DFT results

Task: estimate the DFT-r2SCAN result for Ru interstitial in amorphous SiBCN with an H content of 8% (net charge 0, mean of the cells) (remark: the glass is a bond-switching model; an electronic state is unsure).
Answer: Bader charge on the ruthenium (Ru) atom at the migration transition state 0.13 e and E_strain of the glass (transition state of migration) 3.12 eV

Task: estimate the r²SCAN on r²SCAN+rVV10 geometries result for a Ru atom (bonded to 4 O, and to As of the surface) of intact adsorbed RuO4 on clean GaAs(110) (adsorption density 0.74 nm⁻²) (remark: partly dissociated, with a bond stretched by over 18%; a bond of the surface opens; less sure, as electrons probably drifted into a level that the hole pulls down).
Answer: q_Bader(Ru) with the core hole (hole charge included) 1.23 e and screening electrons gained by the adsorbate with the core hole (Bader count, which overstates charge transfer) 0.92

Q: What does r²SCAN on r²SCAN+rVV10 geometries give for a surface Ru atom (bonded to H, 6 Al and 4 Ru, and to C and Pt of the adsorbate; 0.3 Å above the adsorbate-free surface's top heavy atom) beside intact adsorbed Pt(MeCp)Me3 on bare RuAl(110) (coverage 1.00 per nm²) (remark: partly dissociated, with a bond stretched by over 18%; at best metastable, as a reacted form is lower)?
A: The ground-state partial charge on Ru from Bader analysis is -1.34 e and the q_Bader(Ru) with the core hole (hole charge included) is -1.24 e.

Q: What does r²SCAN on r²SCAN+rVV10 geometries give for a surface Ru atom (bonded to 9 Ru, and to W of the adsorbate; 0.1 Å above the adsorbate-free surface's top heavy atom) beside reacted WCl6 (split into Cl4W (on Ru) and 2 × Cl (on Ru)) on pristine Ru(0001) (adsorption density 0.99 nm⁻²) (remark: other products may be lower)?
A: The ground-state partial charge on Ru from Bader analysis is -0.17 e and the q_Bader(Ru) with the core hole (hole charge included) is -0.46 e.

Q: What does DFT-r2SCAN give for ruthenium diffusion by exchange with a vacancy in IrAl (space group Pm-3m, #221) (initial configuration Ru on Al site plus V(Al), ground-state pair has Ru shifted to the Ir site)?
A: The Q_Bader(Ru), lowest-energy state is -1.35 e, the local magnetic moment on Ru in the most stable configuration is 0 μ_B, the defect-induced volume change upon relaxation, lowest-energy state is -4.1 Å3, the d_min(Ru-Al) in the lowest-energy configuration is 2.53 angstrom and the d_min(Ru-Ir) in the lowest-energy configuration is 2.57 angstrom.